1. Pb4Se3Te [P4/mmm, tetragonal], (110) surface, 15.5 Å film: r2SCAN theoretical smallest direct gap 0.754 eV
2. Zn2SiO4 [I-42m, tetragonal], (101) surface, 8.1 Å film: HSE06 theoretical smallest direct gap 4.791 eV [experimental value: bulk Zn2SiO4 (willemite, R-3): band gap = 5.4 eV]
3. Sn2GeSi [P21/m]: LAK theoretical smallest direct gap 0.529 eV
4. Cs3AgF4 [Immm, orthorhombic], (100) surface, 10.1 Å film: HSE06 theoretical smallest direct gap 3.112 eV
5. InGaSSe2 [R3m, rhombohedral]: HSEsol theoretical smallest direct gap 1.346 eV
6. Ba2SrS3 [P-3m1, trigonal], (10-10) surface, 7.6 Å film: HSEsol theoretical smallest direct gap 3.171 eV
7. GaAl2P2Sb [I-4m2], (100) surface, 4.0 Å film: r²SCAN+SOC theoretical smallest direct gap 1.529 eV
8. Al2SiSe [I-42d, tetragonal], (110) surface, 4.0 Å film: HSE03 theoretical smallest direct gap 1.899 eV